Calculated properties

Q: What does PET-OMAD-S (machine-learned potential) give for PtRhIrTi in Pmmm (-1.5% uniaxial strain along [100])?
A: The energy relative to the unstrained cell is 3.095 meV/atom and the uniaxial stress, positive in tension is -4.627 GPa.

Task: estimate the r2SCAN+SOC result for ordered InAs0.75Sb0.25 in R3m (-1.5% biaxial strain in the (0001) plane).
Answer: energy relative to the unstrained cell 4.831 meV/atom and mean in-plane stress, positive in tension -1.748 GPa

Q: What does PBEsol give for InAl2N3 in P3m1 (-3% uniaxial strain along [0001])?
A: The energy relative to the unstrained cell is 11.86 meV/atom and the uniaxial stress, positive in tension is -10.20 GPa.

Task: estimate the LDA result for GaCdAsS in R3m (-2% biaxial strain in the (0001) plane).
Answer: energy relative to the unstrained cell 8.345 meV/atom and mean in-plane stress, positive in tension -2.936 GPa

Task: estimate the MEAM (force field) result for L12 Pd3Ti (+1% biaxial strain in the (001) plane).
Answer: energy relative to the unstrained cell 1.087 meV/atom and mean in-plane stress, positive in tension 1.121 GPa

Q: What does PBEsol give for CdGa4Bi4Te in R3m (+1.5% biaxial strain in the (11-20) plane)?
A: The energy relative to the unstrained cell is 3.536 meV/atom and the mean in-plane stress, positive in tension is 1.111 GPa.

Task: estimate the r2SCAN+D3(BJ) result for Se2S in C2 (+0.5% biaxial strain in the (010) plane) (remark: doubtful: it relaxed to a cell whose proportions differ from the given one's by over 8%).
Answer: energy relative to the unstrained cell 0.248 meV/atom and mean in-plane stress, positive in tension 0.297 GPa

Task: estimate the PBEsol result for zincblende gallium antimonide (+1.6% biaxial strain in the (111) plane).
Answer: energy relative to the unstrained cell 4.870 meV/atom and mean in-plane stress, positive in tension 1.718 GPa

Task: estimate the MACE-MPA-0 (machine-learned potential) result for Zn2Co2Ge in P-3m1 (-0.8% uniaxial strain along [11-20]).
Answer: energy relative to the unstrained cell 0.376 meV/atom and uniaxial stress, positive in tension -1.083 GPa

Q: What does GFN1-xTB (tight binding) give for zinc-blende BeSe in F-43m (-1.6% biaxial strain in the (110) plane)?
A: The energy relative to the unstrained cell is 6.007 meV/atom and the mean in-plane stress, positive in tension is -3.633 GPa.

Q: What does r²SCAN give for SiC (silicon carbide) in Imm2 (+0.75% biaxial strain in the (010) plane)?
A: The energy relative to the unstrained cell is 1.839 meV/atom and the mean in-plane stress, positive in tension is 3.637 GPa.

Q: What does LDA give for tetragonal PbTiO3 in P4mm (+1% biaxial strain in the (110) plane) (remark: doubtful: it relaxed to a cell whose proportions differ from the given one's by over 8%)?
A: The energy relative to the unstrained cell is 1.590 meV/atom and the mean in-plane stress, positive in tension is 2.203 GPa.

Task: estimate the CHGNet 0.3.0 (machine-learned potential) result for Ga4SrO7 in C2/c (+1.5% uniaxial strain along [010], other dimensions held).
Answer: energy relative to the unstrained cell 1.207 meV/atom and uniaxial stress, positive in tension 1.806 GPa

Task: estimate the r²SCAN result for MgZnSSe in R3m (+3% biaxial strain in the (10-10) plane).
Answer: energy relative to the unstrained cell 12.80 meV/atom and mean in-plane stress, positive in tension 2.951 GPa

Task: estimate the GFN1-xTB (tight binding) result for BeTe in F-43m (+1% biaxial strain in the (111) plane).
Answer: energy relative to the unstrained cell 2.773 meV/atom and mean in-plane stress, positive in tension 2.038 GPa

Task: estimate the MACE-MPA-0 (machine-learned potential) result for InNaCs2I4 in P2/m (+3% biaxial strain in the (001) plane, other dimensions held).
Answer: energy relative to the unstrained cell 5.930 meV/atom and mean in-plane stress, positive in tension 0.599 GPa